| crystal | space group | system | functional | remark | result |
|---|---|---|---|---|---|
| LaCo₂Zn₅ | - | slab cut parallel to the (010) plane, about 7 Å thick, orientation given in the ordered crystal's axes, with gallium in place of the outermost zinc | HSE06 | doubtful | electronic DOS in a window of about ±0.2 eV centered on the Fermi energy 0.422 states/eV per atom |
| chalcopyrite CuAlS₂ | - | W replacing Al, substituted fraction x = 1/8 | r2SCAN | - | cell parameter a 5.294 Å; c 10.54 Å; average distance from the dopant site to its 4 nearest neighbors 2.321 Å; volume change per atom 0.554 % |
| In₅NAs₃Sb | R3m, #160 | Si replacing Sb, substituted fraction x = 1/4 | r2SCAN+SOC | doubtful | electronic DOS in a window of about ±0.4 eV centered on the Fermi energy 0.126 states/eV per atom |
| ordered PdTe₁.₂₅S₀.₇₅ | P3m1, #156 | - | LDA | - | electronic DOS in a window of about ±0.4 eV centered on the Fermi energy 0.460 states/eV per atom |
| Mg₃Y₃AgZn₂ | P31m, #157 | neutral Y vacancy, calculated in a cell of 27 atoms | PBEsol | - | electronic DOS in a window of about ±0.4 eV centered on the Fermi energy 0.845 states/eV per atom |
| Y2Pt9Sb | P4/mmm | Lu substituting for Y, 1 in 4 | PBEsol | - | electronic DOS in a window of about ±0.4 eV centered on the Fermi energy 0.499 states/eV per atom |
| CdGaSbTe | R3m, #160 | (112̄0) slab, 6.6-Å-thick slab | PBEsol | - | CBM depth below vacuum 4.45 eV |
| Y6Pt13Ga4 | Im-3m | Ag substituting for Pt (6-fold site), 1 in 26 | PBEsol | - | substitution energy 2.20 eV |